Q: What does r2SCAN+rVV10 with HSE06 band edges give for the point defect Mg_i in wurtzite CdS (No. 186) (in the growth that favours it most, with chemical potentials relative to the elements of -1.83 eV for Mg) (remark: a lower state may be missing; not checked against measurements)?
A: The formation energy with Fermi level at valence band top (charge +2) is -1.47 eV and the formation energy with Fermi level in mid gap is 0.76 eV.

Q: What does HSE06-D3//r2SCAN+rVV10 give for SiH3(NMe2) adsorbed on bare Si(100), with buckled dimers (p(2×2)) (coverage 0.85 per nm², intact) (remark: the same calculation in r2SCAN+rVV10 missed its lab check; at best metastable, as a reacted form is lower in r2SCAN+rVV10)?
A: The adsorption energy (negative if bound) is -2.00 eV.

Task: estimate the r2SCAN+rVV10 result for a free-standing (10-11) film of 8 cation layers cut from hexagonal (P-3m1) La2O3 (indexed on a 3.9 × 3.9 × 6.1 Å cell, bare) (remark: not checked against measurements).
Answer: surface energy (mean of both faces) 1.50 J/m², energy relative to the bulk hexagonal (P-3m1) phase 319.5 meV per cation and magnitude of the difference between its faces' vacuum levels 0.01 eV

Task: estimate the r2SCAN+rVV10 result for polar orthorhombic (Pca21) Hf0.5Zr0.5O2 with La on 6.25% of the cation sites, Ge on 3.12% of the cation sites and compensating vacancies on 1.56% of the O sites (stress-free, one quasi-random Zr15Hf14La2GeO63 cell, uniform polarization reversal through the tetragonal structure) (remark: includes an atom's hop to another site).
Answer: volume per cation site (at the transition state) 34.24 Å³ and calculated band gap (at the transition state) 4.10 eV

Q: What does PBE0-D3(BJ) on r2SCAN+rVV10 geometries give for the reaction Si-O + HBr → Si-Br + H-O of one molecule with one Si-O bond in PSG with a 1:8 P:Si atomic ratio (modeled as Si32P4O74) (lowest found in a search over such bonds) (remark: the same calculation in r2SCAN+rVV10 missed its lab check on reaction energies; the glass is a bond-switching model)?
A: The reaction energy (from the free gas and the empty glass, negative if favourable) is -0.22 eV.

Q: What does PBEsol ΔSCF on HSE06 geometries give for an In atom (bonded to 3 O at 2.17 to 2.35 Å and 2 P at 2.54 to 2.55 Å; 0.6 Å into the InP from the interface) in a stack of In-terminated InP(001) capped with HfO2 (remark: atoms' shifts narrowly missed their lab check; one small model of the interface)?
A: The core-level In 3d binding-energy shift (relative to the mean line inside the InP) is -0.07 eV, the initial-state part of the In 3d shift (relative to the mean line inside the InP) is -0.43 eV and the final-state (screening) part of the In 3d shift (relative to the mean line inside the InP) is 0.36 eV.

Q: What does rev-vdW-DF2//r2SCAN+rVV10 give for the reaction HfCl4 → HfCl3* + Cl* at a full inhibitor layer of ethanol (bound by EtOH + OH* → C2H5O* + H2O; 5.6 per nm²), less one molecule per cell, on Cu2O(100) with a bridging OH density of 5.6 nm⁻², as a model of the native oxide on Cu (1.43 nm² cell) (remark: not checked against measurements; a product has no bond to the surface, and might desorb)?
A: The reaction energy (from the separated reactants to the adsorbed products) is -1.43 eV.

Task: estimate the DFT-r2SCAN result for a Ga atom (neighbours O at 1.76, 1.82 and 1.94 Å; H at 1.72 Å; nearest metal Zn at 3.03 Å; 1.72 Å from the defect) at an O vacancy holding one H (charge +1; as H on metal; the missing O was bonded to 1 In and 2 Ga; nearest metals Ga at 1.8 Å, Ga at 1.8 Å, In at 2.2 Å, Zn at 3.4 Å and In at 3.4 Å) in amorphous InGaZnO4 of low density (5.53 g/cm³) (remark: not checked against measurements; a learned potential made the glass; without the cell's charged background, about 0.2 eV higher per unit of positive charge; with the core hole its sign may differ).
Answer: initial-state Ga 1s binding-energy shift (relative to its element's mean in the defect-free film) 0.93 eV and initial-state Ga 1s binding-energy shift (relative to the same atom without the defect) 0.84 eV

Q: What does r2SCAN on r2SCAN+rVV10 geometries give for an N atom (bonded to 2 C and Nb; N-C 1.45 Å, N-Nb 1.99 Å) of gaseous pentakis(dimethylamido)niobium (Nb(NMe2)5) (isolated molecule)?
A: The Bader charge of N (ground state) is -1.27 e and the Bader charge of N (with the core hole, counting its charge) is -1.19 e.

Task: estimate the r2SCAN+rVV10 result for one Sc atom on free-standing monolayer 1H-MoSe2 with a vacancy of one Mo and all its six Se neighbours (remark: this method missed its lab check; may not be converged; includes a lasting relaxation of the sheet; the empty opening is metastable).
Answer: energy relative to the free atom (at the transition state for passing through) -6.80 eV, energy relative to bulk Sc (at the transition state for passing through) -2.61 eV and energy relative to an adatom on the pristine sheet (at the transition state for passing through) -4.80 eV

Task: estimate the transition-state theory on r2SCAN+rVV10 result for MoOF4 adsorbed on a full inhibitor layer of (dimethylamino)trimethylsilane (bound by SiMe3(NMe2) → SiC5H14N* + ½ H2; 2.0 per nm²) on Mo(110) (clean surface) (1.54 nm² cell) (remark: not checked against measurements; the inhibitors move aside, over an unknown barrier; with estimated vibrations).
Answer: Arrhenius activation energy of molecular desorption (400 °C) 3.67 eV, log10 of the prefactor of molecular desorption in s⁻¹ (400 °C) 17.2, log10 of the rate constant of molecular desorption in s⁻¹ (250 °C) -18.2, log10 of the rate constant of molecular desorption in s⁻¹ (400 °C) -10.3 and log10 of the rate constant of molecular desorption in s⁻¹ (550 °C) -5.3

Q: What does B2GP-PLYP-D3(BJ)//ωB97X-D3(BJ) give for ion-pair dissociation of gaseous Y(SH) into Y⁺ and SH⁻ by electron impact (remark: not checked against measurements; a ground state's spin is unsure)?
A: The thermochemical threshold energy at 0 K is 7.92 eV.